DFT results

Formula  Case  Method  Remark  lg of the uptake rate on TiC(100) relative to that on SiOCH, at 150 °C
bare TiC(100) versus methylated amorphous SiO2 (a model of SiOCH), with 2.8 Si-CH3 and 1.4 OH per nm²  initial uptake of tricarbonyl(2,3-dimethylbutadiene)ruthenium with no inhibitor, precursor at 10 Pa  transition-state theory on rev-vdW-DF2//r²SCAN+rVV10 (no better than guessing on published processes)  this method missed its lab check on sticking probabilities; first steps on ideal surfaces, not a film's selectivity; one patch of a glass that a learned potential made; the slab may have a lower form; this approach missed its lab check on selectivity; uptake on SiOCH may be too low; uptake on TiC(100) may be too high  14.3